PBEsol on HSE06 geometries gives a V<sub>N</sub>-O<sub>N</sub> pair in β-Si<sub>3</sub>N<sub>4</sub> (q = -1, S = 1/2, at the N site with 3 Si neighbors (avg. 1.73 Å) and the N site with 3 Si neighbors (avg. 1.74 Å), approximately Cs symmetry) a net spin on all the N atoms of 0.26 electrons, a net spin on all the O atoms of 0.03 electrons and a net spin on all the Si atoms of 0.71 electrons.
HSE06 predicts that P<sub>Si</sub> in sinoite (Si<sub>2</sub>N<sub>2</sub>O) (charge state -2, total spin 1/2, approximate point group C1) (remark: this charge is never the stable one) has a net spin on all the N atoms of 0.21 electrons, a net spin on all the O atoms of 0.09 electrons, a net spin on all the P atoms of 0.66 electrons and a net spin on all the Si atoms of 0.04 electrons.